Calculated properties

At the r2SCAN level, HfP₂S₆ in Fdd2 (under biaxial strain of +0.5% in the (001) plane) shows a lattice parameter a of 8.012 Å, a unit-cell parameter b of 11.48 Å, a cell parameter along the c axis of 21.63 Å, a crystallographic density Dx of 2.889 g/cm^3, an average nearest-neighbour interatomic distance of 2.077 Å and a minimum distance from S to its nearest neighbors of 2.013 Å.

At the PBE level, GaAl3O6 in Cm (+2% biaxial strain in the (100) plane) shows a lattice parameter a of 11.88 Å, a unit-cell parameter b of 3.044 Å, a cell parameter along the c axis of 5.836 Å, a crystallographic density Dx of 4.011 g/cm^3, an average nearest-neighbour interatomic distance of 1.822 Å and a minimum distance from Ga to its nearest neighbors of 1.956 Å.

According to PBEsol, ordered Zr₀.₅Ti₀.₅VO₄ in C222 has a lattice parameter a of 5.355 Å, a unit-cell parameter b of 9.748 Å, a cell parameter along the c axis of 5.364 Å, a crystallographic density Dx of 4.375 g/cm^3, an average nearest-neighbour interatomic distance of 1.918 Å and a minimum distance from V to its nearest neighbors of 1.910 Å.

At the PBEsol level, Zn₃Bi₂ in Pn3̄m (under 1.5 GPa) shows a lattice parameter a of 6.374 Å, a crystallographic density Dx of 7.875 g/cm^3, an average nearest-neighbour interatomic distance of 2.760 Å, a minimum distance from Zn to its nearest neighbors of 2.760 Å, a distance from zinc to the furthest atom in its first coordination sphere of 2.760 Å and a relative volume variation of -3.110 %.